Formula & Theory & Remark & Result \\
\hline
the reaction W(C6H6)* + O* → W* + cyclo[CH(O)CHCHCHCHCH]* on W(110) & harmonic transition-state theory on r²SCAN+rVV10//rev-vdW-DF2 & the same calculation in rev-vdW-DF2 missed its lab check on barriers; the barrier may be far too high, as the path may not begin at the reactant's lowest pose; only an estimate, as no saddle converged & lg(k$_{rev}$/s⁻¹) at 300 °C, site-normalised, unit coverages 6.8 \\
surface step NiHCl* + H* ⟶ NiCl* + H$_{2}$* on Ni$_{2}$Al$_{3}$(10-11) terminated by Al & rev-vdW-DF2 & this method missed its lab check; the saddle is only one stage's, and another may be higher; DFT didn't follow the whole path & E$_{TS}$ − E$_{IS}$, with the reactants adsorbed separately as the initial state 0.81 eV \\